crystal; symmetry; theory; remark; enthalpy of formation [eV/atom]
Pb8Se3S3Te2; F222; PET-OMat-S (machine-learned potential); -; -0.49
AlIn3O4; Amm2; rSCAN; -; -1.86
ordered Cd0.6Zn0.4Se0.2Te0.4S0.4; Pm; DFT-r2SCAN; doubtful: it includes the strain energy of another functional's geometry; -0.68
Ta3Nb5N12; Pm; DFT-HSE06; doubtful: it includes the strain energy of another functional's geometry; -1.06
ordered Ba0.5Ca0.5PtGa; P-3m1; r2SCAN+D3(BJ); -; -0.89
ordered SnSi2.5Ge1.5C2; Cm; DFT-PBEsol; -; 0.34
ordered Ta0.5Nb1.5Au; Imma; DFT-r2SCAN; -; -0.14
Cr9CoIr2; Immm; MACE-MPA-0 (machine-learned potential); -; 0.06
ruthenium trioxide (RuO3); P6_322; DFT-PBEsol; -; -0.85
Pd2AuSi4; R-3m; DFT (LDA); doubtful: it includes the strain energy of another functional's geometry; -0.27
TiRhCoSn; F-43m; DFT-r2SCAN; not the ground state; -0.59
Hf3Ni2Ge4; C2/m; DFT-PBEsol; -; -0.63